Computed values

HSE06 run on cubic MnTlCl3, neutral vacancy on the Cl sublattice, 30-atom supercell, referenced to the pure elements (remark: doubtful: it includes the strain energy of another functional's geometry) finished: formation energy = 4.01 eV
LDA run on Al6Ge5 (space group R-3c, No. 167) finished: calculated widest band gap in the vicinity of the Fermi level = 0.378 eV, calculated occupied-unoccupied gap = 0.378 eV